Simulation summary

With r2SCAN+rVV10, we obtain for an N atom (in C2H6N; bonded to 2 C, and to Hf of the surface) of the adsorbed product of the step Sn(NMe2)4 → Sn(NMe2)3* + NMe2* on pristine monoclinic HfO$_2$(-111) (adsorbate coverage of 0.76 per nm²) (remark: the product may have lower forms) a length of the N–C bond of 1.45 Å, an interatomic distance of the N-Hf bond (adsorbate to substrate) of 2.08 Å and a vertical distance above the highest heavy atom of the adsorbate-free surface of 1.3 Å.